Calculations on Si_Se in MgZn3Se4 (No. 215) (chemically ordered alloy) with r2SCAN meta-GGA yield a Q_Bader(Si), q = +4 of 1.40 e, a Q_Bader(Si), q = +2 of 0.64 e, a Q_Bader(Si), q = +1 of -0.10 e, a Q_Bader(Si), q = -1 of -0.60 e and a Q_Bader(Si), q = -2 of -0.76 e.
Calculations on Si on Ti's site in a stack of monoclinic HfO2(010) between TiN(001) electrodes with 7.5 more O per nm² (in the electrode's outer plane at interface 1, at a site bonded to 5 N + 1 O, 9.4×10¹³ per cm²) with LAK (remark: one site in one model) yield a Bader partial charge of Si of 3.20 e.
Calculations on a top Si atom (originally bonded to 4 O) carrying 3 SCH3 (the surface has 3 H on its O atoms) on amorphous SiO2 with a free OH coverage of 1.4 per nm² (1.45 nm² surface cell) with r2SCAN+rVV10 (remark: a state is an ion pair, not a neutral adsorbed molecule; a state may be metastable; one patch of a glass that a learned potential made; the site is in a strained three-membered ring; the surface is metastable, as it has a lower form) yield a q_Bader(Si) of 2.89 e, a total ligand charge by Bader partitioning of -1.94 e, an outward relaxation of the Si atom of 2.10 Å and a remaining surface coordination of the Si atom, ligands excluded of 0.
With r2SCAN+rVV10, we obtain for Si_S in Ge4SeS3 (No. 2) (ordered alloy, Wyckoff position 2i, coordinated by 3 Ge at an average distance of 2.44 Å) a Q_Bader(Si), q = +4 of 0.86 e, a Q_Bader(Si), q = +2 of 0.81 e, a Q_Bader(Si), q = 0 of 0.22 e, a Q_Bader(Si), q = -1 of -0.04 e and a Q_Bader(Si), q = -2 of -0.12 e.